Computed values

| formula | symmetry | case | method | remark | result |
|---|---|---|---|---|---|
| the gas-phase ion-pair formation e⁻ + CF2I2 → CFI2⁺ + F⁻ + e⁻ | - | - | PBE0-D3(BJ)//ωB97X-D3(BJ) | not checked against measurements | thermochemical threshold energy at 0 K 9.06 eV |
| O_i in a supercell of amorphous ZrO₂ between TiN(001) electrode slabs | - | 1.9 angstrom from the electrode's outer atomic plane at interface no. 1, 8.6×10¹³ per square centimetre | r²SCAN | one site in one model; includes another atom's leaving its site | number of Bader electrons that the electrode gains from the defect -0.09; length of the O atom's shortest bond, to Zr 2 Å; Bader charge of the O atom -1.30 e |
| amorphous oxide with a metal composition of In:Ga:Zn = 3:1:2 | - | O vacancy (charge +1; the missing O was bonded to 1 In and 2 Zn; nearest metals In at 2.0 Å, Zn at 2.1 Å, Zn at 2.2 Å, In at 3.3 Å and Ga at 3.5 Å) | HSE06 on r2SCAN geometries | not checked against measurements; a learned potential made the glass; this form is never the stable one in HSE06 | standard deviation of the whole ESR pattern from In, Ga and H hyperfine splittings 300.3 mT; standard deviation of the whole ESR pattern from In, Ga and H hyperfine splittings (without the nucleus that adds most) 7.6 mT; participation ratio of the spin (as a share of a cell of about 170 atoms) 0.043 |
| gaseous Rh(CO)(CNMe) | - | name: carbonyl(methyl isocyanide)rhodium | ωB97X-D3(BJ) | - | shortest Rh-C distance (center to ligand) 1.899 Å; longest Rh-C distance (center to ligand) 2.018 Å; C-Rh-C angle 180 degrees |
| Si | Fd-3m | recoiling Si atom, bonded to 4 Si, 144-atom cell at 0 K, kicked along [0.83 -0.98 -1], 5° from pointing at a bonded neighbour, on a line that passes 0.2 Å from the Si atom 2.4 Å ahead, one trajectory after a recoil of 14.3 eV | HSE06 on r2SCAN geometries | not checked against measurements | potential energy over the perfect crystal's (at the trajectory's highest frame) 11.72 eV |
| one added water molecule (whole or as two hydroxyls) in amorphous In-Ga oxide (In:Ga = 3:1) | - | charge 0, as two hydroxyls, with O bonded to Ga at 1.85 Å, In at 2.14 Å, and O bonded to In at 2.13 Å, In at 2.63 Å | r²SCAN | a learned potential made the glass | highest harmonic wavenumber of the defect's atoms, with the host held 3458 cm-1; mean Bader charge of that O -1.30 e |
| reduced-density amorphous InGaZnO₄ (ρ = 5.53 g cm⁻³) | - | O atom (neighbours In at 2.15 Å (which has 6 O), In at 2.22 Å (6 O), Zn at 2.26 Å (3 O), In at 2.45 Å (5 O), In at 2.46 Å (6 O); 2.69 Å from the defect) at an O vacancy holding one H (charge 0; as H on metal; the missing O was bonded to 1 In and 2 Zn; nearest metals Zn at 1.3 Å, Zn at 2.1 Å, In at 2.1 Å, Ga at 3.1 Å and Zn at 3.7 Å) | r²SCAN | not checked against measurements; a learned potential made the glass; it may ionize in a larger cell; this form is never the stable one in HSE06 | isotropic ¹⁷O hyperfine coupling -144 MHz; principal ¹⁷O hyperfine value (smallest in size) -128 MHz; principal ¹⁷O hyperfine value (middle in size) -129 MHz; principal ¹⁷O hyperfine value (largest in size) -174 MHz |
| gas-phase ligand exchange Si(CH3)3(N(CH3)2) + Al(CH3)3 → Si(CH3)4 + Al(N(CH3)2)(CH3)2 | - | - | r2SCAN-D4//ωB97X-D3(BJ) | not checked against measurements | activation enthalpy at 298 K (from separated reactants, singlet path) 54.7 kJ/mol |
| Ir(111), with a quarter layer of O in fcc hollows (2×2) | - | C atom (bonded to H, 2 C and Co; one of 5 alike) of intact adsorbed CoCp(CO)2, coverage 0.98 per nm² | RPBE ΔSCF on r2SCAN+rVV10 geometries | its lab check passed, but had no case like this; partly dissociated, with a bond stretched by over 18%; at best metastable, as a reacted form is lower; a bond of the surface opens | core-level C 1s binding energy (from the Fermi level, calibrated to one measured line) 284.02 eV |
| Ta-for-Si substitution in the TaN(001)/a-SiO₂/TaN(001) stack (excess O: 4.0 nm⁻²) | - | 2.2 Å from the outermost electrode plane at interface 1, site bonded to 4 O, 8.0×10¹³ cm⁻² | r²SCAN | one site in one model; the defect moves or rebonds away from this site; includes another atom's leaving its site; another form of the defect shifts it differently; only its sign was checked against measurements | shift of the electron barrier (positive if the effective work function rises) -0.05 eV |
| amorphous Al₂O₃ surface with an OH density of 7.2 nm⁻² | - | reaction C6H13S* + H2 → HexSH + H* at a full inhibitor layer of hexanethiol (bound by HexSH + OH* → C6H13S* + H2O; 4.5 per nm²), 1.11 nm² periodic slab, gas held at 10 Pa | transition-state theory on r2SCAN+rVV10 | this method missed its lab check on layers' densities and losses; an upper limit; one patch of a glass that a learned potential made; the slab has a lower form | log10 of the net rate per site in s⁻¹, ignoring competing reactions (150 °C) -17.5; log10 of the net rate per site in s⁻¹, ignoring competing reactions (250 °C) -13.6; log10 of the net rate per site in s⁻¹, ignoring competing reactions (350 °C) -10.9; log10 of the net rate per site in s⁻¹, ignoring competing reactions (450 °C) -9.0 |
| SiC | P63mc | 4H polytype, in tension along [0001], other stresses relaxed | r²SCAN | - | distance between the Si-C neighbours that the load stretches most (at 12.5% tensile strain) 2.152 Å; distance between the Si-C neighbours that the load stretches most (at 15% tensile strain) 2.237 Å; distance between the Si-C neighbours that the load stretches most (at 16.2% tensile strain) 2.282 Å; distance between the Si-C neighbours that the load stretches most (at 17.5% tensile strain) 2.331 Å |